formula	space group	functional	result
ScZr2Ru4Ga	R-3m, rhombohedral	r²SCAN	plasma energy 4.1 eV; root mean square Fermi speed 0.47 ×10⁶ m/s; coupling weighted logarithmic mean phonon energy 17 meV; coupling weighted root mean square phonon energy 20 meV; lambda times mean square phonon energy 93 meV²; phonon energy below which half of lambda lies 18 meV
HfTiN2	P4/mmm, tetragonal	PBEsol+SOC	plasma energy 7.9 eV; root mean square Fermi speed 0.80 ×10⁶ m/s; coupling weighted logarithmic mean phonon energy 26 meV; coupling weighted root mean square phonon energy 35 meV; lambda times mean square phonon energy 1100 meV²; phonon energy below which half of lambda lies 22 meV
LaIrIn5	P4/mmm	PBEsol+SOC	plasma energy 4.4 eV; root mean square Fermi speed 0.71 ×10⁶ m/s; coupling weighted logarithmic mean phonon energy 11 meV; coupling weighted root mean square phonon energy 13 meV; lambda times mean square phonon energy 44 meV²; phonon energy below which half of lambda lies 11 meV
GdCuAs2	P4/nmm, tetragonal	GGA-PBEsol	plasma energy (carriers by spin, each) 3.4 eV; states at Fermi level (carriers by spin, each) 0.12 per eV per atom; electron phonon coupling lambda (carriers by spin, each) 0.34; transport electron phonon coupling (carriers by spin, each) 0.65